ε-Ti$_2$N(001) (space group P4$_2$/mnm), 4.6 Å film
functional: r2SCAN meta-GGA
remark: doubtful: it includes the strain energy of another functional's geometry
surface energy γ: 2.81 J/m²

cubic Ni$_2$AgSn(110) (space group Fm$\bar{3}$m), 6.5 Å film
functional: GGA-PBEsol
surface energy γ: 1.33 J/m²

rock-salt ScBi(001) (space group Fm$\bar{3}$m), 12.0 Å film
functional: SevenNet-0 (machine-learned potential)
surface energy γ: 0.47 J/m²

rhombohedral Al$_4$C$_3$(10$\bar{1}$1), 11.5 Å film
functional: SevenNet-0+D3(BJ) (machine-learned potential)
surface energy γ: 1.89 J/m²

monoclinic ReCoSi$_2$(001) (space group P2$_1$), 14.0 Å film
functional: GGA-PBE
remark: doubtful: it includes the strain energy of another functional's geometry
surface energy γ: 2.37 J/m²

TiCrSb2 (space group P-3m1), (11-20) surface, 4.0 Å film
functional: GGA-PBEsol
surface energy γ: 1.16 J/m²

rock-salt ZrN (space group Fm-3m), (001) surface, 20.5 Å film
functional: optB88-vdW
remark: doubtful: it includes the strain energy of another functional's geometry
surface energy γ: 1.75 J/m²

tetragonal LaNi$_2$P$_2$(100) (space group I4/mmm), 4.0 Å film
functional: DFT-LDA
remark: doubtful: it includes the strain energy of another functional's geometry
surface energy γ: 1.59 J/m²